First-principles data

With r2SCAN+D3(BJ), we obtain for monoclinic AgBaNaSe4Sn [C2] (under 1 GPa) (remark: without LO-TO splitting) a maximum zone-center phonon frequency (no LO-TO splitting) of 244 1/cm.
With WC, we obtain for a 2D form of HfNbSe4 (εyy = +1%, other strain components zero, y in-plane and ⊥ shortest lattice vector) an E_vac − EF of 5.08 eV.